First-principles data

## Br6CuRb2Rh [R-3, #148]
r²SCAN+rVV10 results
lowest optic-mode frequency ω_opt,min: 13 1/cm
highest Γ-point phonon frequency including LO–TO splitting: 227 1/cm
frequency ω for in-phase motion of copper and its periodic copies: 90 1/cm

## FK4Se4Ta [P-43m, #215]
r²SCAN with independent particles and HSE06's gap, at 589 nm results
birefringence Δn at 589 nm for a photon energy below the direct gap: 0.000
n at 589 nm (for ħω < direct Eg): 2.07